1. Mg2ZnCdSn2O8 in Imm2: DFT (PBEsol) (remark: without LO-TO splitting) highest phonon wavenumber at q = 0 (without LO–TO splitting) 665 cm-1
2. Ba2Pb2As2O in I4/mmm: DFT (r2SCAN) (remark: without LO-TO splitting) highest phonon wavenumber at q = 0 (without LO–TO splitting) 208 cm-1
3. Rb2BaThSe4 in P2/m, No. 10: PET-OMat-S (machine-learned potential) (remark: without LO-TO splitting) highest phonon wavenumber at q = 0 (without LO–TO splitting) 160 cm-1
4. PtZrSe3Te in P3m1, No. 156: rev-vdW-DF2 (remark: without LO-TO splitting) highest phonon wavenumber at q = 0 (without LO–TO splitting) 243 cm-1
5. YAu2Ge2 in I4/mmm, No. 139, at p = 3 GPa: hybrid DFT (HSE06) (remark: without LO-TO splitting) highest phonon wavenumber at q = 0 (without LO–TO splitting) 303 cm-1
6. KLaO2 in P63/mmc, No. 194: DFT (PBEsol) (remark: without LO-TO splitting) highest phonon wavenumber at q = 0 (without LO–TO splitting) 433 cm-1
7. RbBa2TaO5 in Immm, No. 71, -1.6% (010) biaxial strain: DFT (r2SCAN) (remark: without LO-TO splitting) highest phonon wavenumber at q = 0 (without LO–TO splitting) 691 cm-1
8. Ga2Si2O7 in C2/m, No. 12: SevenNet-0 (machine-learned potential) (remark: without LO-TO splitting) highest phonon wavenumber at q = 0 (without LO–TO splitting) 1169 cm-1
9. Cu2SnCl6 in R-3, No. 148: PET-OMat-S+D3(BJ) (machine-learned potential) (remark: without LO-TO splitting) highest phonon wavenumber at q = 0 (without LO–TO splitting) 288 cm-1
10. Tl3H2F in Immm, at 1.5 GPa: DFT (r2SCAN) (remark: doubtful: this method may have relaxed the cell to another structure than the given one; without LO-TO splitting) highest phonon wavenumber at q = 0 (without LO–TO splitting) 501 cm-1
11. Ti2AlCu in P4/mmm, on the lattice of Ti2AlAg: N12 (remark: without LO-TO splitting) highest phonon wavenumber at q = 0 (without LO–TO splitting) 338 cm-1
12. KCaAs in P4/nmm, No. 129: SevenNet-l3i5 (machine-learned potential) (remark: without LO-TO splitting) highest phonon wavenumber at q = 0 (without LO–TO splitting) 195 cm-1
13. Fe7Pd in Im-3m, No. 229: PET-OMat-S (machine-learned potential) (remark: without LO-TO splitting) highest phonon wavenumber at q = 0 (without LO–TO splitting) 306 cm-1
14. Ca4Pt in Pm-3m, No. 221: DFT (PBEsol) (remark: without LO-TO splitting) highest phonon wavenumber at q = 0 (without LO–TO splitting) 221 cm-1
15. Cu2GaAlSe4 in I-4, No. 82, fixed Cu2GaAlS4 cell: DFT (PBEsol) (remark: without LO-TO splitting) highest phonon wavenumber at q = 0 (without LO–TO splitting) 429 cm-1
16. InGa5Te3Se3 in Cm, No. 8, ε_[010] = -2%, uniaxial: r²SCAN+D3(BJ) (remark: without LO-TO splitting) highest phonon wavenumber at q = 0 (without LO–TO splitting) 295 cm-1